Simulation summary

Within r2SCAN, a (010)-oriented surface of Si$_{2}$C (P2/m) (7.7 Å slab) is found to have a work function of 4.6 eV.